- monoclinic HfO2 (space group P21/c), In on Hf's site next to Ta on Hf's site, charge +1, spin 1/2, about C1 symmetry, nucleus: Hf with 7 O at 2.04 to 2.23 Å, 2.23 Å from the atom with the most spin: HSE06 hybrid DFT (remark: the isotropic part lacks core polarization) smallest-magnitude principal value of the ¹⁷⁷Hf hyperfine tensor -13.5 MHz, principal component of A(¹⁷⁷Hf) with the second-largest magnitude -14.4 MHz, principal component of A(¹⁷⁷Hf) with the largest absolute value -16.1 MHz